| Crystal | Case | Theory | Remark | Energy of the hydroxyl pair with respect to the undissociated molecule [eV] |
|---|---|---|---|---|
| single water molecule introduced into a-InGaZnO4 (remaining whole or reacting to form two -OH groups) | at a site beside a void where it rests at charge 0 as two hydroxyls, with O bonded to Zn at 2.09 Å, In at 2.16 Å, In at 2.56 Å, and O bonded to In at 2.16 Å, In at 2.18 Å | r2SCAN | a learned potential made the glass; not checked against measurements, and a related check on crystals missed; one site in one model | -0.25 |
| one added water molecule (whole or as two hydroxyls) in amorphous Ga-Zn oxide (Ga:Zn = 5:1) | at a site beside a void where it rests at charge 0 as two hydroxyls, with O bonded to Ga at 1.91 Å, Zn at 2.08 Å, and O bonded to Ga at 1.95 Å, Zn at 2.08 Å, Ga at 2.09 Å | HSE06 | a learned potential made the glass; not checked against measurements, and a related check on crystals missed; one site in one model | -0.40 |
| one added water molecule (whole or as two hydroxyls) in amorphous In-Zn oxide (In:Zn = 5:1) | at a site beside a void where it rests at charge 0 as two hydroxyls, with O bonded to Zn at 2.01 Å, Zn at 2.06 Å, In at 2.16 Å, and O bonded to In at 2.25 Å, In at 2.27 Å, In at 2.28 Å | DD-PBE0 | a learned potential made the glass; not checked against measurements, and a related check on crystals missed; one site in one model; includes a lasting rearrangement of the glass | -0.55 |
| one added water molecule (whole or as two hydroxyls) in amorphous In-Ga-Zn oxide (In:Ga:Zn = 2:1:1) | mean over sites beside voids | HISS | a learned potential made the glass; not checked against measurements, and a related check on crystals missed | -0.60 |